First-principles data

Formula; Symmetry; Case; Functional; Lowest zone-center optical phonon frequency (negative if imaginary) [cm^-1]
rhombohedral CdHgSSe; R3m, no. 160; -1% strain applied along the [0001] axis; r²SCAN; 24.47
tetragonal InGaAl2Sb4; P-4m2, no. 115; -; PBE; 41.75
ScInN2; P4/mmm; -; PET-OMat-S (machine-learned potential); 152.5
trigonal NbTiCN; P3m1, no. 156; -; MACE-MPA-0 (machine-learned potential); 119.1